{"compound": "Cu₂NbTi₃", "space_group": "P4/mmm", "method": "PET-OMat-S (machine-learned potential)", "E_form [eV atom⁻¹]": 0.0}
{"compound": "Mg3VIr4", "space_group": "R-3m", "method": "SevenNet-0 (machine-learned potential)", "K_0 [GPa]": 207}